First-principles data

non-crystalline germanium-arsenic-tellurium-selenium (22 at.% Ge, 43 at.% As, 9 at.% Te and 26 at.% Se); r²SCAN with HSE06's shift (remark: a learned potential made the glass); refractive index at 1550 nm 3.600